{"formula": "Sc₃In₂AlN₆", "sg": "C2/m, monoclinic", "case": "ε_biax = -1.5% in the (001) plane", "xc": "DFT-LDA", "calculated lowest direct bandgap [eV]": 1.681}
{"formula": "MgPbO2", "sg": "P4mm", "xc": "rev-vdW-DF2", "calculated lowest direct bandgap [eV]": 2.432}
{"formula": "alpha-CsCl", "case": "(111) plane strained biaxially by +1%, remaining dimensions unchanged", "xc": "GW (G0W0 from PBE)", "calculated lowest direct bandgap [eV]": 7.784, "experimental value": "unstrained CsCl (CsCl type, Pm-3m): band gap 8.3 eV (mostly low-temperature values)"}
{"formula": "ordered Sn₀.₂₅Si₀.₇₅C", "sg": "P3m1, trigonal", "xc": "GGA-PBE", "calculated lowest direct bandgap [eV]": 2.783}
{"formula": "ZnTe", "sg": "F4̄3m, cubic", "xc": "HSE06@PBE", "calculated lowest direct bandgap [eV]": 2.234, "experimental value": "band gap 2.26 eV (298 K)"}
{"formula": "Sr₂PbHfO₆", "sg": "Pmm2, orthorhombic", "xc": "HSE06@PBE", "calculated lowest direct bandgap [eV]": 2.452}
{"formula": "Cd4ZnS3Se2", "sg": "R3m", "case": "+2.4% biaxial strain in the (0001) plane, other dimensions held", "xc": "r2SCAN meta-GGA", "calculated lowest direct bandgap [eV]": 1.045}
{"formula": "InAl₅N₆", "sg": "P3m1, trigonal", "case": "at 10 GPa", "xc": "HSE06@PBE", "calculated lowest direct bandgap [eV]": 2.738}